Computed values

According to r²SCAN+rVV10, the band of the rock of CH3 bonded to Si (the highest in wavenumber of 3 such; 3 modes per cell) at the reacting site after the step O-H* + SiMe3(NMe2) → O-SiMe3* + HNMe2 on β-Si3N4(0001) with OH and NH coverages of 6.0 and 6.0 nm⁻² (computational cell 1.5 nm² in area) (remark: the product may have lower forms) has a fraction of the band's vibrational character from the assigned motion of 73 %. According to r²SCAN+rVV10, the band of the bend of OH bonded to Hf and Si (one mode per cell) at the reacting site after the step Hf-O-H* + Hf(NMe2)4 → Hf-O-Hf(NMe2)3* + HNMe2 (earlier: HfCl4 binds at O-H and loses Cl as HCl, then H2O replaces the grafted group's Cl with OH, releasing HCl (three times)) on (101)-oriented alpha-cristobalite SiO2 with 4.9 Q3 Si-OH surface sites per nm² (computational cell 1.6 nm² in area) (remark: the product may have lower forms) has a fraction of the band's vibrational character from the assigned motion of 69 %. According to r²SCAN+rVV10, the band of the antisymmetric deformation of CH3 bonded to N (mixed with the umbrella of CH3 bonded to N; the higher in wavenumber of 2 such; 2 modes per cell) at the reacting site before the step NMe2* → NMe* + CH3* (earlier: NMe2 is adsorbed alone) on clean Ru(0001) surface (computational cell 1.0 nm² in area) has a fraction of the band's vibrational character from the assigned motion of 69 %. At the r²SCAN+rVV10 level, the band of the skeletal bend at C bonded to three C and Pt (mixed with the Pt-C stretch of CH bonded to two C, Ir and Pt; the lower in wavenumber of 2 such; one mode per cell) at the reacting site after the step Pt(MeCp)Me3 → C9H15Pt* + H* (Pt(MeCp)Me3 dissociates at a C-H bond of the ring's methyl) on Ir(111) + 1/4 ML O (fcc hollows, 2×2) (computational cell 1.0 nm² in area) (remark: the product may have lower forms) shows a fraction of the band's vibrational character from the assigned motion of 19 %.